Computed values

Crystal, System, Theory, Remark, "EB(Al 2p3/2) (adsorbate-free surface E_vac = 0, calibrated to one experimental line) [eV]"
amorphous Al₂O₃ with 7.2 F atoms/nm², "surface Al atom (bonded to F and 4 O, and to S of the adsorbate; 1.7 Å below the adsorbate-free surface's top heavy atom) beside intact adsorbed EtSH, at a coverage of 0.90/nm²", PBEsol ΔSCF on r2SCAN+rVV10 geometries, "its lab check passed, but had no case like this; one small patch, and a learned potential made the glass; the surface is metastable, as it has a lower form; its calibration, in a metal, may not carry over; a bond of the surface opens", 81.27